Formula & System & Functional & Remark & Result \\
\hline
regular Si-Si bond near the interface of SiO2 on relaxed Si0.25Ge0.75(001) & 0.7 Å into the Si0.25Ge0.75 from interface 2, total charge +1, reaction: Si-H-Si → Si-Si + H on a nearby anion & HISS + transition-state theory with a kT/h prefactor & one path at one site in one model; not checked against measurements & log10 of the ZPE-corrected forward rate constant in s⁻¹ at 125 °C -12.9; log10 of the ZPE-corrected forward rate constant in s⁻¹ at 400 °C -2.1 \\
V_O near the a-SiO₂/a-InGaZnO₄ interface & 6.4 Å into the amorphous InGaZnO4 from interface 1, total charge +2, reaction: H in the O vacancy + H on a nearby anion → the vacancy + H2 & HSE06 + transition-state theory with a kT/h prefactor & one path at one site in one model; the reactants have a lower arrangement; not checked against measurements & log10 of the ZPE-corrected forward rate constant in s⁻¹ at 125 °C 1.5; log10 of the ZPE-corrected forward rate constant in s⁻¹ at 400 °C 6.4 \\
a Ga dangling bond (backed by three N) near the interface of Al2O3 on Al0.25Ga0.75N(0001) & 0.9 Å into the Al0.25Ga0.75N from interface 1, the Ga face, (0001), of Al0.25Ga0.75N against Al2O3, total charge 0, reaction: Ga• + H2 → Ga-H + H & LC-ωPBE + transition-state theory with a kT/h prefactor & one path at one site in one model; not checked against measurements & log10 of the ZPE-corrected forward rate constant in s⁻¹ at 125 °C 7.5; log10 of the ZPE-corrected forward rate constant in s⁻¹ at 400 °C 10.0 \\
C_3≡Si• defect near the interface of SiO₂ on the polar faces of 4H-SiC & 0.8 Å into the 4H-SiC from interface 1, the Si face, (0001), of 4H-SiC against SiO2, total charge +1, reaction: Si-H + H on an anion → bare Si + H2 & HISS + transition-state theory with a kT/h prefactor & one path at one site in one model; the H2 is bound to the site; the same calculation in HSE06 missed its lab check & log10 of the ZPE-corrected forward rate constant in s⁻¹ at 125 °C 1.9; log10 of the ZPE-corrected forward rate constant in s⁻¹ at 400 °C 6.6; common logarithm of the zero-point-corrected back-reaction rate in s⁻¹ at 125 °C 8.6; common logarithm of the zero-point-corrected back-reaction rate in s⁻¹ at 400 °C 10.6 \\
germanium dangling bond with two Si back-bonds and one Ge back-bond near the SiO₂/Si₀.₅Ge₀.₅(001) interface, Si₀.₅Ge₀.₅ relaxed & 0.9 Å into the Si0.5Ge0.5 from interface 1, total charge 0, reaction: Ge• + HF → Ge-F + H & r2SCAN+rVV10 + transition-state theory with a kT/h prefactor & one path at one site in one model; the released atom ends up bonded, not free; not checked against measurements & log10 of the ZPE-corrected forward rate constant in s⁻¹ at 125 °C 0.4; log10 of the ZPE-corrected forward rate constant in s⁻¹ at 400 °C 5.7 \\
a Si dangling bond (backed by two O and one Si) near the interface of SiO2 on Si0.75Ge0.25(110) strained to Si & 1.4 Å into the amorphous SiO2 from interface 1, total charge 0, reaction: Si-H + H′2 → Si-H′ + HH′ & HSE06 + transition-state theory with a kT/h prefactor & one path at one site in one model; this method missed its lab check & log10 of the ZPE-corrected forward rate constant in s⁻¹ at 125 °C -11.5; log10 of the ZPE-corrected forward rate constant in s⁻¹ at 400 °C -1.3; common logarithm of the zero-point-corrected back-reaction rate in s⁻¹ at 125 °C -17.7; common logarithm of the zero-point-corrected back-reaction rate in s⁻¹ at 400 °C -5.0 \\
V_O near the a-HfO₂/a-InGaZn₄O₇ interface & 6.7 Å into the amorphous InGaZn4O7 from interface 1, total charge 0, reaction: the O vacancy + H2 → 2 H on its cations & HSE06 + transition-state theory with a kT/h prefactor & one path at one site in one model; not checked against measurements & log10 of the ZPE-corrected forward rate constant in s⁻¹ at 125 °C -4.6; log10 of the ZPE-corrected forward rate constant in s⁻¹ at 400 °C 2.8; common logarithm of the zero-point-corrected back-reaction rate in s⁻¹ at 125 °C 4.9; common logarithm of the zero-point-corrected back-reaction rate in s⁻¹ at 400 °C 8.4 \\
regular O atom near the a-Al₂O₃/a-InGaZn₄O₇ interface & 2.6 Å into the amorphous InGaZn4O7 from interface 2, total charge +1, reaction: O-H → H on another O, sought towards the channel's middle & HISS + transition-state theory with a kT/h prefactor & one path at one site in one model; not checked against measurements & log10 of the ZPE-corrected forward rate constant in s⁻¹ at 125 °C 1.4; log10 of the ZPE-corrected forward rate constant in s⁻¹ at 400 °C 6.3; common logarithm of the zero-point-corrected back-reaction rate in s⁻¹ at 125 °C 0.6; common logarithm of the zero-point-corrected back-reaction rate in s⁻¹ at 400 °C 5.9 \\
threefold-coordinated Ga with a dangling bond, bonded to two As and one O, near the interface of Al₂O₃ on the Ga-terminated GaAs(001) surface & 0.8 Å into the GaAs from interface 1, the upper cation-terminated (001) face of GaAs against Al2O3, total charge 0, reaction: Ga• + H2O → Ga-OH + H & HISS + transition-state theory with a kT/h prefactor & one path at one site in one model; the released atom ends up bonded, not free; an end point may not be fully relaxed; more than one step, with one saddle converged; not checked against measurements & log10 of the ZPE-corrected forward rate constant in s⁻¹ at 125 °C 2.4; log10 of the ZPE-corrected forward rate constant in s⁻¹ at 400 °C 6.9 \\
V_O near the a-Al₂O₃/a-InGaZnO₄ interface & 1.6 Å into the amorphous InGaZnO4 from interface 2, total charge +2, reaction: H in the O vacancy + H on a nearby anion → the vacancy + H2 & HSE06 + transition-state theory with a kT/h prefactor & one path at one site in one model; the reactants have a lower arrangement; not checked against measurements & log10 of the ZPE-corrected forward rate constant in s⁻¹ at 125 °C -1.5; log10 of the ZPE-corrected forward rate constant in s⁻¹ at 400 °C 4.6 \\
Si(110) topped by SiO₂ and then HfO₂ & Si dangling bond (backed by three Si, a centre of the Pb family) near the interface, 0.9 Å into the Si from interface 1, the upper (110) face of Si against SiO2, total charge 0, reaction: Si• + H2 → Si-H + H & r2SCAN + transition-state theory with a kT/h prefactor & one path at one site in one model; the released atom ends up bonded, not free; the same calculation in HSE06 missed its lab check & log10 of the ZPE-corrected forward rate constant in s⁻¹ at 125 °C -2.1; log10 of the ZPE-corrected forward rate constant in s⁻¹ at 400 °C 4.2; common logarithm of the zero-point-corrected back-reaction rate in s⁻¹ at 125 °C 3.3; common logarithm of the zero-point-corrected back-reaction rate in s⁻¹ at 400 °C 7.5 \\
threefold-coordinated Si atom with one dangling bond and three Si neighbours, near the interface between Si₂N₂O and Si(001) & 1.0 Å into the Si from interface 2, total charge 0, reaction: Si• + HF → Si-F + H & HSE06 + transition-state theory with a kT/h prefactor & one path at one site in one model; a route with other bond changes is lower; the released atom ends up bonded, not free; an end point may not be fully relaxed; not checked against measurements & log10 of the ZPE-corrected forward rate constant in s⁻¹ at 125 °C 1.6; log10 of the ZPE-corrected forward rate constant in s⁻¹ at 400 °C 6.5; common logarithm of the zero-point-corrected back-reaction rate in s⁻¹ at 125 °C -4.9; common logarithm of the zero-point-corrected back-reaction rate in s⁻¹ at 400 °C 2.6 \\
Si dangling bond with two Ge back bonds and one Si back bond near the interface between a HfO₂/SiO₂ stack and Si₀.₇₅Ge₀.₂₅(001) strained to the Si lattice constant & 0.6 Å into the Si0.75Ge0.25 from interface 4, the lower (001) face of Si0.75Ge0.25 against SiO2, total charge +1, reaction: Si-H + H in a bond of the channel → bare Si + H2 & HSE06 + transition-state theory with a kT/h prefactor & one path at one site in one model; an end point may not be fully relaxed; this method missed its lab check & log10 of the ZPE-corrected forward rate constant in s⁻¹ at 125 °C 4.2; log10 of the ZPE-corrected forward rate constant in s⁻¹ at 400 °C 8.0 \\
•Ga≡N3 defect near the interface of Si₃N₄ on polar-face GaN & 0.6 Å into the GaN from interface 1, the Ga face, (0001), of GaN against Si3N4, total charge 0, reaction: among the atoms of Ga-H + HF, a step that breaks Ga-H, Ga-F, Si-F and N-H and forms Ga-F and H-H & r2SCAN+rVV10 + transition-state theory with a kT/h prefactor & one path at one site in one model; a more direct path may be much lower; not checked against measurements & log10 of the ZPE-corrected forward rate constant in s⁻¹ at 125 °C -5.1; log10 of the ZPE-corrected forward rate constant in s⁻¹ at 400 °C 2.5; common logarithm of the zero-point-corrected back-reaction rate in s⁻¹ at 125 °C -0.3; common logarithm of the zero-point-corrected back-reaction rate in s⁻¹ at 400 °C 5.3 \\
a regular Ga-O bond near the interface of amorphous HfO2 on amorphous InGa3Zn2O8 & 2.2 Å into the amorphous InGa3Zn2O8 from interface 1, total charge 0, reaction: Ga-O + H2O → Ga-OH + H-O & r2SCAN+rVV10 + transition-state theory with a kT/h prefactor & one path at one site in one model; may include a change elsewhere in the stack; not checked against measurements & log10 of the ZPE-corrected forward rate constant in s⁻¹ at 125 °C 6.0; log10 of the ZPE-corrected forward rate constant in s⁻¹ at 400 °C 9.1; common logarithm of the zero-point-corrected back-reaction rate in s⁻¹ at 125 °C 6.3; common logarithm of the zero-point-corrected back-reaction rate in s⁻¹ at 400 °C 9.2 \\
regular Si–Si bond near the Si(001)/SiO₂ interface & 0.2 Å into the amorphous SiO2 from interface 2, total charge +1, reaction: Si-H-Si → Si-Si + H on a nearby anion & HISS + transition-state theory with a kT/h prefactor & one path at one site in one model; not checked against measurements & log10 of the ZPE-corrected forward rate constant in s⁻¹ at 125 °C -8.6; log10 of the ZPE-corrected forward rate constant in s⁻¹ at 400 °C 0.4 \\
•Si≡N3 defect near the interface of Si₃N₄ on polar-face Al₀.₂₅Ga₀.₇₅N & 1.0 Å into the amorphous Si3N4 from interface 2, the N face, (000-1), of Al0.25Ga0.75N against Si3N4, total charge 0, reaction: Si-H → bare Si + H on a nearby anion & RPBE + transition-state theory with a kT/h prefactor & one path at one site in one model; a route with other bond changes is lower; not checked against measurements & log10 of the ZPE-corrected forward rate constant in s⁻¹ at 125 °C -20.0; log10 of the ZPE-corrected forward rate constant in s⁻¹ at 400 °C -6.3; common logarithm of the zero-point-corrected back-reaction rate in s⁻¹ at 125 °C -2.3; common logarithm of the zero-point-corrected back-reaction rate in s⁻¹ at 400 °C 4.1 \\
an N dangling bond (backed by two Si) near the interface of Si4O5N2 on Si(001) & 3.7 Å into the amorphous Si4O5N2 from interface 2, total charge 0, reaction: N-H + H′2 → N-H′ + HH′ & r2SCAN + transition-state theory with a kT/h prefactor & one path at one site in one model; not checked against measurements & log10 of the ZPE-corrected forward rate constant in s⁻¹ at 125 °C -28.1; log10 of the ZPE-corrected forward rate constant in s⁻¹ at 400 °C -11.1; common logarithm of the zero-point-corrected back-reaction rate in s⁻¹ at 125 °C -25.9; common logarithm of the zero-point-corrected back-reaction rate in s⁻¹ at 400 °C -9.8 \\
Ge dangling bond back-bonded to three Ge atoms near the GeO₂/Ge(001) interface (model 2) & 2.3 Å into the Ge from interface 1, total charge 0, reaction: Ge• + H2 → Ge-H + H & LC-ωPBE + transition-state theory with a kT/h prefactor & one path at one site in one model; the released atom ends up bonded, not free; not checked against measurements & log10 of the ZPE-corrected forward rate constant in s⁻¹ at 125 °C -2.1; log10 of the ZPE-corrected forward rate constant in s⁻¹ at 400 °C 4.2 \\
an O vacancy near the interface of monoclinic HfO2(001) on amorphous SiO2 & 0.8 Å into the monoclinic HfO2 from interface 2, total charge +1, reaction: H in the O vacancy → the vacancy + H on a nearby anion & HSE06 + transition-state theory with a kT/h prefactor & one path at one site in one model; not checked against measurements & log10 of the ZPE-corrected forward rate constant in s⁻¹ at 125 °C -16.3; log10 of the ZPE-corrected forward rate constant in s⁻¹ at 400 °C -4.1; common logarithm of the zero-point-corrected back-reaction rate in s⁻¹ at 125 °C 10.1; common logarithm of the zero-point-corrected back-reaction rate in s⁻¹ at 400 °C 11.5 \\
regular In-O bond near the interface of amorphous Al₂O₃ on bixbyite In₂O₃(001) & 0.6 Å into the bixbyite In2O3 from interface 2, total charge 0, reaction: In-O + H2 → In-H + H-O & r2SCAN+rVV10 + transition-state theory with a kT/h prefactor & one path at one site in one model; not checked against measurements & log10 of the ZPE-corrected forward rate constant in s⁻¹ at 125 °C -4.0; log10 of the ZPE-corrected forward rate constant in s⁻¹ at 400 °C 3.1 \\
an O vacancy near the interface of amorphous Al2O3 on β-Ga2O3(-201) & 1.4 Å into the amorphous Al2O3 from interface 1, total charge +1, reaction: H in the O vacancy → the vacancy + H on a nearby anion & r2SCAN + transition-state theory with a kT/h prefactor & one path at one site in one model; not checked against measurements & log10 of the ZPE-corrected forward rate constant in s⁻¹ at 125 °C -23.1; log10 of the ZPE-corrected forward rate constant in s⁻¹ at 400 °C -8.2 \\
V_O near the a-HfO₂/a-In₃GaZn₂O₈ interface & 2.8 Å into the amorphous In3GaZn2O8 from interface 2, total charge 0, reaction: the O vacancy + H2 → 2 H on its cations & r2SCAN + transition-state theory with a kT/h prefactor & one path at one site in one model; not checked against measurements & log10 of the ZPE-corrected forward rate constant in s⁻¹ at 125 °C 6.4; log10 of the ZPE-corrected forward rate constant in s⁻¹ at 400 °C 9.3; common logarithm of the zero-point-corrected back-reaction rate in s⁻¹ at 125 °C -1.1; common logarithm of the zero-point-corrected back-reaction rate in s⁻¹ at 400 °C 4.9 \\
regular Hf–O bond near the interface between amorphous In₂O₃ and amorphous HfO₂ on top of it & 2.0 Å into the amorphous HfO2 from interface 1, total charge 0, reaction: among the atoms of Hf-O + HF, a step that breaks O-H and forms O-H & RPBE + transition-state theory with a kT/h prefactor & one path at one site in one model; a more direct path may be much lower; not checked against measurements & log10 of the ZPE-corrected forward rate constant in s⁻¹ at 125 °C 4.2; log10 of the ZPE-corrected forward rate constant in s⁻¹ at 400 °C 8.0; common logarithm of the zero-point-corrected back-reaction rate in s⁻¹ at 125 °C 8.8; common logarithm of the zero-point-corrected back-reaction rate in s⁻¹ at 400 °C 10.7 \\